{"compound": "ordered Hf0.5Zr0.5VSiGe", "space_group": "Pmm2", "system": "superlattice with a 2 + 2 repeat", "method": "rVV10", "DOS near EF (about ±0.4 eV) [states/eV per atom]": 0.794}
{"compound": "titanium disulfide (TiS2)", "system": "two-dimensional crystal, double layer, interlayer rotation 180°, S–S eclipsed across the interface", "method": "PBE+D3(BJ)", "cell length a [Å]": 3.362, "average nearest-neighbor distance ⟨dNN⟩ [Å]": 2.411, "separation of the outermost nuclei along the surface normal [Å]": 8.993, "vertical separation of the two layer centers [Å]": 6.124}
{"compound": "PdRh", "space_group": "R-3m", "system": "superlattice with a 2 + 2 repeat", "method": "PBE", "computed electronic band gap [eV]": 0.00}
{"compound": "Cu3TeSe", "space_group": "P4mm", "system": "1 + 1 superlattice", "method": "PBEsol+SOC", "DOS near EF (about ±0.4 eV) [states/eV per atom]": 0.385}
{"compound": "ordered Mo0.5W0.5SSe0.75Te0.25", "space_group": "Pm", "system": "superlattice with a 2 + 2 repeat", "method": "rev-vdW-DF2", "cell volume per atom [A^3/atom]": 19.8}
{"compound": "InGaPSb", "space_group": "Pmm2", "method": "PBE", "density ρ [g/cm^3]": 4.982, "average nearest-neighbor distance ⟨dNN⟩ [Å]": 2.559, "cell length a [Å]": 4.253, "b [Å]": 4.316, "length of lattice vector c [Å]": 6.124, "average distance d_avg from Sb to the 4 nearest atoms [Å]": 2.730}
{"compound": "Hf6AlSn", "space_group": "Pm-3", "method": "PBEsol", "cell volume per atom [A^3/atom]": 20.5}
{"compound": "MgZnHgTe3", "space_group": "Imm2", "method": "PET-OMAD-S (machine-learned potential)", "bulk modulus K [GPa]": 41}
{"compound": "tin disulfide (SnS2)", "system": "two-dimensional crystal, double layer, interlayer rotation 180°, S–S eclipsed across the interface", "method": "r²SCAN+D3(BJ)", "E_vac − E_VBM [eV]": 7.05}
{"compound": "Bi2Te2S", "system": "two-dimensional crystal", "method": "PBE+D3(BJ)", "E_vac − E_VBM [eV]": 5.37}
{"compound": "Fe2PtB3", "space_group": "Cmcm", "method": "r2SCAN", "remark": "not the ground state; doubtful: the average over energy may be far from the value at the Fermi level itself, and can even change the other way", "DOS near EF (about ±0.4 eV) [states/eV per atom]": 0.491, "spin polarisation in the vicinity of the Fermi level [%]": -37.57}
{"compound": "Si3CSn2", "space_group": "I-4m2", "method": "PET-OMAD-S (machine-learned potential)", "E_form [eV/atom]": 0.50}
{"compound": "Pb3CdTe2Se2", "space_group": "Cm", "system": "1 + 1 superlattice", "method": "PBEsol", "hole conductivity effective mass (directional harmonic mean) [m0]": 0.162}
{"compound": "Cr2Se2Te", "system": "two-dimensional crystal, 2L, twist angle 0°, Te aligned over a subsurface Se atom", "method": "rev-vdW-DF2", "remark": "doubtful", "work function [eV]": 5.42}
{"compound": "Cu2PdSn", "space_group": "Pmn2_1", "method": "PBEsol", "DOS near EF (about ±0.4 eV) [states/eV per atom]": 0.348}
{"compound": "Y2Fe2CuNi6Pt", "space_group": "P-6m2", "system": "1 + 1 superlattice", "method": "PBEsol", "E_form [eV/atom]": -0.28}